Computed values

At the PET-OMat-S (machine-learned potential) level, Zr₂TiCo₆Sn₃ (Immm) (remark: without LO-TO splitting) shows a maximum zone-center phonon frequency (no LO-TO splitting) of 228 cm^-1. At the PBEsol level, K₂TiNbO₆ (Fm3̄m) (remark: without LO-TO splitting) shows a maximum zone-center phonon frequency (no LO-TO splitting) of 823 cm^-1. According to r2SCAN+D3(BJ), HfMoS₄ (R3m) (remark: without LO-TO splitting) has a maximum zone-center phonon frequency (no LO-TO splitting) of 437 cm^-1. At the r2SCAN+D3(BJ)-ATM level, zinc zirconate (Pnma) (remark: without LO-TO splitting) shows a maximum zone-center phonon frequency (no LO-TO splitting) of 732 cm^-1. According to SevenNet-l3i5 (machine-learned potential), Pt₃AuInSn (P3m1) (remark: without LO-TO splitting) has a maximum zone-center phonon frequency (no LO-TO splitting) of 155 cm^-1. According to PET-OMat-S (machine-learned potential), HfTi2V6Mn3 (Immm) (-3.6% biaxial strain in the (001) plane, other dimensions held) (remark: without LO-TO splitting) has a maximum zone-center phonon frequency (no LO-TO splitting) of 330 cm^-1. According to r2SCAN+D3(BJ), VSSe (P3m1) (fixed HfSSe cell) (remark: without LO-TO splitting) has a maximum zone-center phonon frequency (no LO-TO splitting) of 319 cm^-1. At the LDA level, Ir₂Si (Fm3̄m) (remark: without LO-TO splitting) shows a maximum zone-center phonon frequency (no LO-TO splitting) of 396 cm^-1. According to HSE06, KRhSe₂ (P3̄m1) (fixed KRhS₂ cell) (remark: without LO-TO splitting) has a maximum zone-center phonon frequency (no LO-TO splitting) of 286 cm^-1. According to r2SCAN, Y2AlN3 (Immm) (+2.4% biaxial strain in the (010) plane, other dimensions held) (remark: without LO-TO splitting) has a maximum zone-center phonon frequency (no LO-TO splitting) of 554 cm^-1. At the MACE-MPA-0 (machine-learned potential) level, La₂TiNbGe₂ (P4̄m2) ((001) biaxial strain, ε = +1%) (remark: without LO-TO splitting) shows a maximum zone-center phonon frequency (no LO-TO splitting) of 192 cm^-1. At the HISS level, α′-Ag3In (Pm-3m) (+0.5% uniaxial strain along [111]) (remark: doubtful: the k-mesh, or the interpolation on it, may be too coarse; without LO-TO splitting) shows a maximum zone-center phonon frequency (no LO-TO splitting) of 147 cm^-1. According to PBEsol, Rh₄Zn₃Al (I4/mmm) (remark: without LO-TO splitting) has a maximum zone-center phonon frequency (no LO-TO splitting) of 315 cm^-1. According to PBEsol, Ga₄In₂As₅Sb (P3m1) (remark: without LO-TO splitting) has a maximum zone-center phonon frequency (no LO-TO splitting) of 257 cm^-1. At the PET-MAD-S 1.6 (machine-learned potential) level, A15 Nb₃Rh ((001) biaxial strain, ε = +0.75%) (remark: without LO-TO splitting) shows a maximum zone-center phonon frequency (no LO-TO splitting) of 289 cm^-1. At the SevenNet-0 (machine-learned potential) level, CaF2-type PtGa₂ (ε_[001] = +1%, uniaxial) (remark: without LO-TO splitting) shows a maximum zone-center phonon frequency (no LO-TO splitting) of 139 cm^-1.